Simulation summary

## surface-fluorinated α-Al2O3(0001), 15.3 F nm⁻², ligand transfer F* + Ga(CH3)3 → CH3* + GaF(CH3)2, which hands CH3 to a top Al atom (originally bonded to 3 O and 3 F), 1.37 nm² cell
r²SCAN+rVV10 results
remark: not checked against measurements; other bonds change too
net reaction energy including product desorption, relative to the separated reactants: 1.61 eV
ΔE_rxn (separated reactants → adsorbed products, before desorption): 0.86 eV
desorption energy of the product molecule: 0.75 eV

## dissociation of adsorbed Al(CH3CH(CH2)CH3)2I into adsorbed Al(CH3CH(CH2)CH3)2 and I on Al-terminated Al3Ti(110)
r²SCAN+rVV10//rev-vdW-DF2 results
remark: this method puts whole depositions too far uphill
surface reaction energy ΔE, each adsorbate in its own cell: -0.11 eV

## amorphous HfO2 film surface with an areal OH density of 6.7/nm², reaction OH* + MeSH → SMe* + H2O (MeSH = methanethiol), 1.19 nm² cell
HSE06-D3(BJ)//r²SCAN+rVV10 results
remark: not checked against measurements; one patch of a glass that a learned potential made; the product isn't quite the equation's
final-state energy with products adsorbed, relative to reactants at infinite separation: -0.56 eV
energy of the separated products relative to the separated reactants: -0.05 eV

## bare NiAl(110), reaction aniline → C6H6N* + H* (by C-H scission), 0.92 nm² cell
RPBE//r²SCAN+rVV10 results
remark: not checked against measurements
final-state energy with products adsorbed, relative to reactants at infinite separation: 0.77 eV

## the reaction MoOCl4* + BH2* → MoOCl3* + BH2Cl* on Mo(321)
r²SCAN+rVV10//rev-vdW-DF2 results
remark: this method puts whole depositions too far uphill
surface reaction energy ΔE, each adsorbate in its own cell: -0.10 eV

## H transfer from adsorbed cyclo[CCCHCHCHCH] to the Si-terminated tetragonal WSi2(112) surface to form adsorbed cyclo[CCCCHCHCH]
RPBE//rev-vdW-DF2 results
remark: not checked against measurements
surface reaction energy ΔE, each adsorbate in its own cell: -0.12 eV

## W (110), bare, reaction [S]* + AlCl3 → Cl* + [S]AlCl2* at a full inhibitor layer of butanethiol (bound by BuSH → C4H9* + S* + ½ H2; 2.7 per nm²), 1.48 nm² cell
rev-vdW-DF2//r²SCAN+rVV10 results
remark: not checked against measurements
final-state energy with products adsorbed, relative to reactants at infinite separation: -0.70 eV
energy of the separated products relative to the separated reactants: 3.85 eV

## amorphous organosilicate dielectric (SiCOH) containing one -CH3 group per silicon atom (simulated as Si22C22O33H66), reaction Si-O + HBr → Si-Br + H-O of one molecule with one Si-O bond, mean over 3 typical bonds
r²SCAN+rVV10 results
remark: this method missed its lab check on reaction energies; the glass is a bond-switching model
energy change on reaction, starting from the free gas and the gas-free glass (negative when favoured): 0.44 eV

## SiO2(101) (α-cristobalite, 4.9 single silanols/nm²), reaction O-AlBr2* + H → O-AlBr* + HBr (ligand's removal by a hydrogen atom; following O-H* + AlBr3 → O-AlBr2* + HBr; the grafted Al is bonded to one O and one OH of the surface), 1.63 nm² cell
HSE06-D3(BJ)//r²SCAN+rVV10 results
remark: not checked against measurements
energy of the separated products relative to the separated reactants: 0.94 eV
energy of the adsorbed products relative to the separated reactants, prior to desorption: 0.58 eV
desorption energy of the gaseous byproduct: 0.36 eV

## the reaction AlH(dmap)* → AlH* + dmap* on Cu(111), dmap: 1-dimethylamino-2-propoxide
r²SCAN+rVV10//rev-vdW-DF2 results
remark: this method puts whole depositions too far uphill
surface reaction energy ΔE, each adsorbate in its own cell: 1.23 eV

## Ru (0001), bare, reaction HfI4 → HfI3* + I* at a full inhibitor layer of (dimethylamino)trimethylsilane (bound by SiMe3(NMe2) → SiC5H14N* + ½ H2; 1.9 per nm²), 1.57 nm² cell
r²SCAN+rVV10 results
remark: not checked against measurements; other bonds change too; the inhibitors move aside, over an unknown barrier
final-state energy with products adsorbed, relative to reactants at infinite separation: -3.80 eV

## H-passivated Si0.25Ge0.75(001)-2×1, except at the reaction site, reaction Ge2H6(g) → GeH3* + GeH3* (dissociative adsorption) at the two atoms of one dimer (bare Si and bare Si), 2.51 nm² cell
HSE06-D3(BJ)//r²SCAN+rVV10 with a ωB97M-V cluster correction results
remark: not checked against measurements; one random arrangement of the alloy; other bonds change too; the product isn't quite the equation's
reaction energy relative to the separated reactants: -1.43 eV

## decomposition of surface-bound CH3O to surface-bound CH3 and oxygen adatom on Co(0001)
optB88-vdW//rev-vdW-DF2 results
remark: not checked against measurements
surface reaction energy ΔE, each adsorbate in its own cell: -0.39 eV

## ZnF2(110) surface, ligand transfer F* + HBr → Br* + HF, which hands Br to a top Zn atom (originally bonded to 5 F), 1.65 nm² cell
RPBE//r²SCAN+rVV10 results
remark: not checked against measurements
net reaction energy including product desorption, relative to the separated reactants: -0.07 eV
ΔE_rxn (separated reactants → adsorbed products, before desorption): -0.32 eV
desorption energy of the product molecule: 0.25 eV
ΔE_rxn (separated reactants → separated products, lowest-energy surface configuration found): -0.20 eV

## the reaction Ir(C2H4)(CO)3* → Ir(CO)3* + C2H4* on Ir(111)
optB88-vdW//rev-vdW-DF2 results
remark: this method puts whole depositions too far uphill; a ligand is bound by another atom than usual
surface reaction energy ΔE, each adsorbate in its own cell: -0.07 eV

## BPSG oxide with atomic ratios B/Si = 3/14 and P/Si = 2/14 (simulation cell Si28B6P4O75), reaction B-O + HF → B-F + H-O of one molecule with one B-O bond, at one 1.36 Å bond picked for a low transition state, with the attacked B bonded to 3 O, and the leaving O to 1 B and 1 Si at an angle of 139° to the bond
PBE0-D3(BJ) on r²SCAN+rVV10 geometries results
remark: the same calculation in r2SCAN+rVV10 missed its lab check on reaction energies; the glass is a bond-switching model; the attacked bond doesn't fully break
energy change on reaction, starting from the free gas and the gas-free glass (negative when favoured): -0.21 eV

## amorphous ZrO2, reaction Zr-O + H2 → Zr-H + H-O of one molecule with one Zr-O bond, at one 2.01 Å bond picked for a low transition state, with the attacked Zr bonded to 7 O, and the leaving O to 2 Zr at an angle of 150° to the bond
r²SCAN on r²SCAN+rVV10 geometries results
remark: the same calculation in r2SCAN+rVV10 missed its lab check on reaction energies; a learned potential made the glass; other bonds change too; the search is unsure in glasses with a metal; the attacked bond doesn't fully break
energy change on reaction, starting from the free gas and the gas-free glass (negative when favoured): 0.56 eV

## amorphous Ta2O5 film surface with an areal OH density of 4.7/nm², reaction O-[C3H9Si]* + HfCl4 → O-HfCl3* + [C3H9Si]Cl at a full inhibitor layer of (dimethylamino)trimethylsilane (bound by SiMe3(NMe2) + H* → SiC3H9* + C2H7N; 3.9 per nm²), 1.27 nm² cell
optB88-vdW//r²SCAN+rVV10 results
remark: not checked against measurements; one patch of a glass that a learned potential made; the slab has a lower form
final-state energy with products adsorbed, relative to reactants at infinite separation: 0.73 eV
energy of the separated products relative to the separated reactants: 0.14 eV

## a-Si3N4 with 4.3 NH2/nm² and 4.3 NH/nm², reaction APTES → SiC9H23NO3* (in which the surface's N-Si bond parts; APTES = (3-aminopropyl)triethoxysilane), 1.16 nm² cell
rev-vdW-DF2//r²SCAN+rVV10 results
remark: not checked against measurements; its edge-sharing tetrahedra may be unusually reactive; one patch of a glass that a learned potential made; other bonds change too; the slab has a lower form
reaction energy to the adsorbed products relative to the separated reactants (annealed surface): -1.53 eV

## clean (100) surface of TiN, reaction Ru(tmm)(CO)3 → C7H5O3Ru* + H* (by C-H scission, with the H going to the surface's N; Ru(tmm)(CO)3 = tricarbonyl(trimethylenemethane)ruthenium), 1.16 nm² cell
RPBE//r²SCAN+rVV10 results
remark: not checked against measurements
final-state energy with products adsorbed, relative to reactants at infinite separation: 1.65 eV

## decomposition of chemisorbed or physisorbed AlH2I to surface-bound AlHI and H on Al/Ir-terminated IrAl(110)
optB88-vdW//rev-vdW-DF2 results
remark: this method puts whole depositions too far uphill; a bond is so stretched that an adsorbate may be little more than its pieces
surface reaction energy ΔE, each adsorbate in its own cell: -0.27 eV

## decomposition of surface-bound CH3C(CH)NC to surface-bound CH3C(C)NC and hydrogen adatom on Ni(111)
RPBE//rev-vdW-DF2 results
remark: not checked against measurements
surface reaction energy ΔE, each adsorbate in its own cell: -0.22 eV

## porous organosilicate glass (SiCOH) with two methyl groups to three Si (modelled as Si27C18O45H54), reaction Si-O + H2O → Si-OH + H-O of one molecule with one Si-O bond, at one 1.61 Å bond picked for a low transition state, with the attacked Si bonded to 4 O, and the leaving O to 2 Si at an angle of 133° to the bond
r²SCAN on r²SCAN+rVV10 geometries results
remark: the same calculation in r2SCAN+rVV10 missed its lab check on reaction energies; the glass is a bond-switching model
energy change on reaction, starting from the free gas and the gas-free glass (negative when favoured): -0.05 eV

## MoO(NH)Cl* → MoO(HCl)N* on the Mo/N-terminated β-Mo2N(001) surface
rev-vdW-DF2 results
remark: this method puts whole depositions too far uphill
surface reaction energy ΔE, each adsorbate in its own cell: 2.00 eV